DFT results

With DFT-r2SCAN, we obtain for cubic antiperovskite Ca3PbO (remark: doubtful: the gap is so narrow that the bands may be crossed or inverted) a calculated smallest valence-to-conduction band gap at the same k-point of 0.137 eV. Calculations on Sc5AlN6 [P4/mmm, no. 123] with PBE0 (remark: doubtful: the step to a band edge, which was taken from another method's bands, may not hold here) yield a calculated smallest valence-to-conduction band gap at the same k-point of 1.697 eV. Calculations on AlBP2 [P-4m2] with DFT-PBE yield a calculated smallest valence-to-conduction band gap at the same k-point of 0.714 eV. With HSE06@PBE, we obtain for tetragonal SrZrO3 a calculated smallest valence-to-conduction band gap at the same k-point of 5.689 eV.